Task: estimate the ωB97X-D3(BJ) result for gaseous HfCl3(NSi2H6) (name: trichloro(disilylamido)hafnium).
Answer: zero-point energy 1.673 eV

Q: What does ωB97X-D3(BJ) give for gaseous LaCl3(AsH3)⁺ (doublet, cation of: (arsine)trichlorolanthanum)?
A: The zero-point energy is 0.779 eV, the lowest harmonic vibrational wavenumber is 54 cm^-1 and the highest vibrational frequency in the harmonic approximation is 2397 cm^-1.

Q: What does ωB97X-D3(BJ) give for gaseous Ge(vinyl)3⁺ (singlet, cation of: trivinylgermanium)?
A: The zero-point energy is 3.510 eV.

Task: estimate the ωB97X-D3(BJ) result for gaseous SbCl5 (name: antimony pentachloride).
Answer: zero-point energy 0.185 eV, lowest harmonic vibrational wavenumber 64 cm^-1 and highest vibrational frequency in the harmonic approximation 423 cm^-1

Task: estimate the ωB97X-D3(BJ) result for gaseous ZrCpBr⁺ (doublet, cation of: bromo(cyclopentadienyl)zirconium).
Answer: zero-point energy 2.315 eV

Q: What does ωB97X-D3(BJ) give for gaseous TeHPh⁺ (doublet, cation of: hydrido(phenyl)tellurium)?
A: The zero-point energy is 2.677 eV.

Task: estimate the ωB97X-D3(BJ) result for gaseous SiH3(StBu) (name: (tert-butanethiolato)silane).
Answer: zero-point energy 4.087 eV

Q: What does ωB97X-D3(BJ) give for gaseous TiClBr2⁺ (singlet, cation of: dibromochlorotitanium)?
A: The zero-point energy is 0.106 eV.

Q: What does ωB97X-D3(BJ) give for gaseous RuBr(CO)2⁻ (singlet, anion of: bromodicarbonylruthenium)?
A: The zero-point energy is 0.477 eV, the lowest harmonic vibrational wavenumber is 30 cm^-1 and the highest vibrational frequency in the harmonic approximation is 2022 cm^-1.

Q: What does ωB97X-D3(BJ) give for gaseous MoO2(OEt) (name: ethoxodioxomolybdenum)?
A: The zero-point energy is 2.094 eV.

Q: What does ωB97X-D3(BJ) give for gaseous BiI3⁻ (doublet, anion of: bismuth triiodide)?
A: The zero-point energy is 0.031 eV.

Q: What does ωB97X-D3(BJ) give for gaseous SnH2(NMe3)⁺ (doublet, cation of: dihydrido(trimethylamine)tin)?
A: The zero-point energy is 3.730 eV.